DFT results

According to hybrid DFT (HSE06), Zn replacing Hf near the interface of an amorphous HfO2 layer on amorphous InGa3Zn2O8 (1.3 Å into the amorphous HfO2 from interface 2, at a site bonded to 6 O) (remark: one site in one model; a metastable level; not converged with the cell's size; this method missed its lab check) has a thermodynamic charge-state transition energy (-1/-2) measured from the valence band top of amorphous InGa3Zn2O8 of 1.30 eV, an EC − Et (-1/-2, a-InGa3Zn2O8) of 1.57 eV, a thermodynamic charge-state transition energy (-1/-2) measured from the valence band top of amorphous HfO2 of 1.22 eV and an EC − Et (-1/-2, a-HfO2) of 4.33 eV. At the DFT (r2SCAN) level, a Ga atom (bonded to 4 O; 3.50 Å from the defect) at an O vacancy (charge 0; the missing O was bonded to 2 Ga and 1 Zn; nearest metals Ga at 1.6 Å, Ga at 1.7 Å, Zn at 2.6 Å, Ga at 3.0 Å and Ga at 3.3 Å) in amorphous GaZnO_x (Ga/Zn = 5/1) (remark: not checked against measurements; a learned potential made the glass; with the core hole its sign may differ) shows an initial-state gallium 1s core-electron binding energy minus its mean value in the film without defects of 0.02 eV and an initial-state Ga 1s core-level binding energy shift relative to the same atom in the defect-free structure of 0.15 eV. According to r²SCAN+rVV10, the band of the twist of CH2 bonded to C and O (mixed with the rock of CH3 bonded to C; one mode per cell) at the reacting site after the step O-H* + SiMe3(OEt) → O-SiMe2(OEt)* + CH4 on (101) surface of α-cristobalite SiO2 with 4.9 Q³ silanols/nm² (1.6 nm² cell) (remark: such values missed their lab check in r2SCAN+rVV10; the product may have lower forms) has a harmonic vibrational wavenumber ν̃ of 1312 1/cm. According to DD-PBE0 on HSE06 geometries, the Y_Hf–W_Hf pair in ordered Hf0.5Zr0.5O2 in Pc (polar orthorhombic phase, Hf and Zr in alternate (001) planes, charge -1, spin 1, about C1 symmetry, nucleus: O with 1 W at 2.06 Å, 2 Zr at 2.11 to 2.22 Å and 1 Y at 2.35 Å, 2.06 Å from the atom with the most spin) has an isotropic hyperfine interaction with the oxygen-17 nucleus of 0.86 MHz, an anisotropic part b of the ¹⁷O hyperfine interaction (A∥ = a_iso + 2b) of 2.68 MHz, a nuclear quadrupole coupling constant of ¹⁷O of -2.64 MHz and an integrated spin magnetization in the atom's Voronoi volume of 0.065 electrons. According to hybrid DFT (HSE06), a Si dangling bond (backed by one Ge, one O and one Si) with added O near the interface of HfO2/SiO2 on Si0.5Ge0.5(001) strained to Si (0.6 Å into the Si0.5Ge0.5 from interface 1, the upper (001) face of Si0.5Ge0.5 against SiO2) (remark: one site in one model; the site was built around H, so may be tight; a lower structure may be missing; the passivant also bonds to other atoms; not checked against measurements) has a passivation energy referenced to molecular O2 (negative = exothermic, EF at mid-gap of Si0.5Ge0.5) of -4.97 eV and a passivation reaction energy (negative if exothermic) from H2O, releasing H2 (Fermi level at mid-gap of Si0.5Ge0.5) of -2.35 eV. According to r²SCAN on HSE06 geometries, a vanadium-on-Ti substitution in antiferrodistortive strontium titanate (charge -1, spin 1, about C1 symmetry, nucleus: O with 1 Ti at 1.88 Å, 1 V at 1.99 Å and 3 Sr at 2.66 to 2.76 Å, 1.99 Å from the atom with the most spin, mean of 2 alike) (remark: some of the distortion may be the host's own; in a test radical the isotropic part was over 25% off the all-electron value) has an isotropic hyperfine interaction with the oxygen-17 nucleus of 2.58 MHz and an anisotropic part b of the ¹⁷O hyperfine interaction (A∥ = a_iso + 2b) of -0.79 MHz. At the r²SCAN-D4//ωB97X-D3(BJ) level, the gas-phase dissociative electron attachment e⁻ + NbF5(PMe3) → NbF4(PMe3)⁻ + F (remark: not checked against measurements) shows a thermodynamic threshold energy at 0 K of 4.67 eV. At the r²SCAN ΔSCF on r²SCAN+rVV10 geometries level, an O atom (bonded to C and Si; one of 2 alike) of intact adsorbed Si(OEt)4 on clean (001) face of HfO2 in the monoclinic phase (coverage 0.95 per nm²) (remark: its lab check passed, but had no case like this; the surface is metastable, as it has a lower form; partly dissociated, with a bond stretched by over 18%; at best metastable, as a reacted form is lower) shows an O 1s core-level binding energy (CLBE, from the surface's pre-adsorption vacuum level, aligned to one measured peak) of 537.66 eV, a XPS chemical shift of O 1s from the substrate component of 1.62 eV, an initial-state O 1s chemical shift referenced to the substrate signal of 0.30 eV and a relaxation contribution to the O 1s chemical shift with respect to the substrate peak of 1.32 eV. According to rev-vdW-DF2, atomic Cl adsorbed on Si-terminated IrSi(011) (axes b < a < c) precovered with 2.5 CH2CHCH2 per nm² (1.57 nm² cell) (remark: this method missed its lab check on clean surfaces) has an adsorption energy ΔE_ads (exothermic negative) of -3.22 eV and a weakening of adsorption relative to the clean surface (positive if weaker) of 0.42 eV. At the DFT (r2SCAN) level, an O atom (neighbours Ga at 1.88 Å (which has 4 O), In at 2.06 Å (4 O), In at 2.08 Å (5 O); 2.71 Å from the defect) at an O vacancy holding one H (charge +1; as H on metal; the missing O was bonded to 4 In; nearest metals In at 2.2 Å, In at 2.2 Å, In at 2.5 Å, In at 2.6 Å and Ga at 3.6 Å) in amorphous In-Ga oxide (In:Ga = 2:1) (remark: such values missed their lab check; a learned potential made the glass) shows a ¹⁷O quadrupole coupling constant (C_Q) of 6.04 MHz and an asymmetry parameter η of the electric field gradient tensor of 0.40. According to HSE06 on r²SCAN geometries, an O atom (bonded to 4 Zn at 1.93 to 2.18 Å) in amorphous InZnO_x (In/Zn = 1/3) (defect-free, quenched sample 5) (remark: such values missed their lab check; a learned potential made the glass; the sign means little, as η is near 1) has a ¹⁷O quadrupole coupling constant (C_Q) of 2.84 MHz. According to r²SCAN+rVV10//rev-vdW-DF2, the reaction MoBr4* → MoBr3* + Br* on Mo(110) precovered with 10.7 NH per nm² (1.12 nm² cell) (remark: the same calculation in rev-vdW-DF2 missed its lab check on clean surfaces' barriers; an adsorbed state may be short-lived; the top lies below the separated reactants or products) has a reaction barrier measured from the adsorbed reactant of -0.01 eV. According to rev-vdW-DF2, the sublimation 1/2 Ti2(dmae)4(C2H4O2)2(s) → TiC10H24N2O4(g) (C2H4O2 has SMILES [O-]CC[O-]) (molecular crystal, space group P-1, 1 formula unit per primitive cell) (remark: this method missed its lab check on differences between like compounds; probably too high, as the crystal has no thermal expansion or disorder) has an entropy of sublimation at 298 K and 1 bar of 217 J/(mol K). At the rev-vdW-DF2 level, an ordered monolayer of the alkyne C6H10 (R-C≡CH → RCC* + ½ H2, R = butyl) on pristine Ta(110) (remark: this kind of calculation missed its lab check) shows a packing density with the lowest energy per molecule among 3.72, 4.35 and 5.21 of 4.35 molecules/nm². At the rev-vdW-DF2 level, SiMe3(NHSiMe3) adsorbed on θ-TaN(0001), with a full layer of NH in the places of the next N (coverage 1.12 per nm², intact) (remark: not checked against measurements; an idealized termination) shows an adsorbate binding energy Eb (more negative = stronger binding) of -0.66 eV. According to rev-vdW-DF2, In_Al in RuAl(110) (Al/Ru-terminated, site depth 4.2 Å) has a h_In above the clean-surface top atomic plane of -4.19 Å, an off-center displacement of In of 0.03 Å, a distance between In and the closest Ru atom of 2.65 Å, a distance between In and the closest Al atom of 2.99 Å, a Bader net atomic charge Q(In) of 0.44 e and a largest shift in a host atom's position of 0.11 Å. At the r²SCAN ΔSCF on HSE06 geometries level, a C atom (bonded to 4 Si at 1.83 to 1.91 Å; 2.2 Å from the defect's centre; 2.2 Å into the 4H-SiC from the interface) at interstitial H (charge -1; 3.7 Å into the 4H-SiC from the interface) in a stack of nitrided SiO2/4H-SiC(11-20) (remark: atoms' shifts narrowly missed their lab check; one small model of the interface) shows a C 1s binding energy shift with respect to the average in the interior of defect-free 4H-SiC of -0.68 eV. According to PBEsol on r²SCAN geometries, La-for-Ta substitution in amorphous TaB2 (mean over sites) (remark: not checked against measurements; a learned potential made the glass; some hops differ from the host atom's; only 2 sites gave a value; sites were chosen for an easy hop of the host's atom) has a dopant–vacancy pair binding energy, adjacent Ta vacancy, positive if attractive of 0.60 eV. At the PBE0-D3(BJ) on r²SCAN+rVV10 geometries level, the reaction Si-CH3 + CH3OH → Si-OCH3 + CH4 of one molecule with one Si-CH3 bond in organosilicate glass (SiCOH) with CH3/Si = 1/3 (Si30C10O55H30 model) (at one 1.84 Å bond picked for a low transition state, with the attacked Si bonded to 3 O and 1 C, and the leaving C to 3 H and 1 Si at angles of 110°, 111° and 112° to the bond) (remark: the glass is a bond-switching model) shows a computed band gap at Γ of the host cell before the molecule is added of 8.00 eV, a computed zone-centre energy gap of the cell before the neighbouring molecule reacts of 6.99 eV, a computed HOMO–LUMO gap of the transition-state cell at Γ of 6.87 eV and a computed supercell band gap at Γ in the product state of 7.70 eV. At the ωB97X-D3(BJ) level, the reaction of Ti(CH3O)Br3 with CH3OH to form Ti(CH3O)2Br2 and HBr in the gas phase shows a reacting Ti-Br bond length in reactant 1 of 2.33 Å, a Mayer bond order of the first reactant's reacting titanium–bromine bond of 1.12, a Hirshfeld charge q_Ti in reactant 1 of 0.40 e, a length of the hydrogen–oxygen bond that reacts in the second reactant of 0.96 Å and a Mayer bond index for the H-O bond that reacts in the second reactant of 0.98. According to rev-vdW-DF2, an ordered monolayer of the thiol C2H6S (R-SH → RS* + ½ H2, R = ethyl) on bare Pt(111) (4.28 molecules per nm², 2 per cell) has a number of adsorbate–surface bonds averaged over the molecules of 2.5 per molecule and an average S(molecule)–Pt(surface) bond distance of 2.43 Å. At the DFT (r2SCAN) level, an O atom (bonded to 4 In; 2.47 Å from the defect) at interstitial H (charge +1; as a hydroxyl; nearest metals Zn at 2.2 Å, In at 2.6 Å, In at 2.7 Å, In at 2.7 Å and In at 2.9 Å) in amorphous InZnO_x (In/Zn = 1/1) (remark: such values missed their lab check; a learned potential made the glass) shows a ¹⁷O quadrupole coupling constant (C_Q) of -1.39 MHz and an asymmetry parameter η of the electric field gradient tensor of 0.74. According to DFT (r2SCAN), an O atom (bonded to 1 Ga and 2 Zn; 3.44 Å from the defect) at interstitial H (charge -1; as a hydroxyl; nearest metals Zn at 2.4 Å, Ga at 2.4 Å, Zn at 2.5 Å, Zn at 2.7 Å and Zn at 2.7 Å) in amorphous Ga-Zn oxide (Ga:Zn = 1:5) (remark: not checked against measurements; a learned potential made the glass; metals trap two of the electrons, and in HSE06 such forms are almost never as stable as charge +1; includes a lasting rearrangement of the glass; without the cell's charged background, about 0.2 eV higher per unit of positive charge; with the core hole its sign may differ) has an initial-state oxygen 1s core-electron binding energy minus its mean value in the film without defects of -0.19 eV and an initial-state O 1s core-level binding energy shift relative to the same atom in the defect-free structure of -0.45 eV. At the HISS level, an O vacancy holding one H in amorphous In-Ga-Sn oxide (In:Ga:Sn = 1:1:1) (mean over sites) (remark: a learned potential made the glass; not checked against measurements; some of its traps are shallow in r2SCAN, and may ionise in a larger cell; at some sites another trap is over 1 eV lower) shows a (+/-) transition level below the conduction band of -0.43 eV and a +1/-1 defect level depth below the conduction band edge (positive = below EC), after any hop to a lower-energy site in each charge state of -0.50 eV. At the HSE06-D3(BJ)//r²SCAN+rVV10 level, the ligand transfer F* + SiCl3(CH3) → Cl* + SiFCl2(CH3), which hands Cl to a top Zn atom (originally bonded to 5 F) on ZnF2(110) facet (1.65 nm² cell) (remark: not checked against measurements) shows an energy of the deepest well located, relative to the separated reactants of -1.75 eV and a ΔE_rxn from the most strongly bound state found to the separated products of 1.04 eV. According to r²SCAN+rVV10, the reaction O-H* + (O)2Ta(NMe2)3* → (O)3Ta(NMe2)2* + HNMe2 (later ligand exchange; following O-H* + Ta(NMe2)5 → O-Ta(NMe2)4* + HNMe2 and then O-H* + O-Ta(NMe2)4* → (O)2Ta(NMe2)3* + HNMe2; the grafted Ta is bonded to two O and one OH of the surface) on α-Al2O3(0001) hydroxylated to 15.3 bridging OH/nm² (1.37 nm² cell) (remark: charges from the smooth valence density) has a Bader partial charge q of the O reaction center in the transition state of -1.54 e, a Bader partial charge q of the H reaction center in the transition state of 0.57 e, a Bader partial charge q of the Ta reaction center in the transition state of 2.76 e and a Bader partial charge q of the N reaction center in the transition state of -1.26 e. At the HSE06-D3(BJ)//r²SCAN+rVV10 level, the etch step (*N)2SiF2 + H2O(g) → (*N)SiF2(OH) + *NH (H2O breaking the Si-N back bond; once the site has reacted with 1 HF; the site also has a dative bond to *NH2) on β-Si3N4(0001) (F: 6.0 nm⁻², NH: 6.0 nm⁻²) (1.50 nm² cell) (remark: not checked against measurements) shows a ΔE_ads prior to reaction (< 0 when bound) of -0.37 eV. According to r²SCAN+rVV10, the reaction La(tfac)3* → La vacancy + La(tfac)3(g) (tfac = trifluoroacetylacetonate) at a top La atom (originally bonded to 8 Cl) on LaCl3(10-10) facet (1.96 nm² cell) (remark: not checked against measurements) has a desorption energy of the volatile etch product of 4.15 eV. According to HISS, a Ga vacancy near the HfO2/GaAs(110) interface (7.1 Å into the GaAs from interface 2, the lower (110) face of GaAs against HfO2, at a site bonded to 4 As) (remark: one site in one model; a metastable level in HSE06; the defect moves or rebonds away from this site; the same calculation in HSE06 missed its lab check) has a defect transition level (+3/+2) above EV of GaAs of 0.53 eV, a defect transition level (+2/+1) above EV of GaAs of 0.01 eV, a defect transition level (+1/0) above EV of GaAs of 1.09 eV, a defect transition level (+1/-1) above EV of GaAs of 0.58 eV and a defect transition level (0/-1) above EV of GaAs of 0.07 eV. At the DFT (r2SCAN) level, Ga-site Sc at an a-type TED in hexagonal gallium nitride in P63mc (Burgers vector 1/3⟨11-20⟩, line along [0001], glide plane (1-100), core structure: 8 ring, one defect per 10.4 Å of line) (remark: this method missed its lab check in Si; the clean core has a lower form, which was corrected for; the core shifts or is rebuilt, so it depends on the defects' spacing) shows a dislocation binding energy for a Fermi level 0.5 eV above the valence band maximum, positive if attractive of 1.80 eV and a dislocation binding energy for a Fermi level 2.03 eV above the valence band maximum, positive if attractive of 1.80 eV. According to DFT (r2SCAN), Be_Ta in hexagonal tantalum disilicide in P6222 (rich limits set by the pure elements or spontaneous vacancies, ignoring other compounds) (remark: not checked against measurements) has a defect formation energy of dissolved Be, Ta-rich chemical potentials, bulk Be reference of 3.67 eV and a defect formation energy of dissolved Be, Si-rich chemical potentials, bulk Be reference of 2.30 eV. At the PBE0-D3(BJ)//ωB97X-D3(BJ) level, an intermediate of the gas-phase reaction Ru(C2H5)Cp(CO)2 + Si(OH)(OSiH3)3 → Ru(C2H5)(OH)(CO)2 + Si(OSiH3)3(cyclo[CHCHCHCHCH]) (singlet, with both the old and the new bonds; second reactant: a molecular model of a lone silanol; surface modeled: silica) (remark: not checked against measurements) shows a relative enthalpy at 298 K (vs. separated reactants) of 122.0 kJ/mol.